r2SCAN on HSE06 geometries predicts that a Pd-on-Si substitution in 4H-CSi in P63mc (4H polytype, charge 0, spin 1, on the hexagonal site of Si, about Cs symmetry, nucleus: Si with 4 C at 1.85 to 1.90 Å, 3.11 Å from the atom with the most spin, mean of 2 alike) (remark: the ground state is unsure) has a spin density integrated over the atom's Voronoi cell of 0.014 electrons.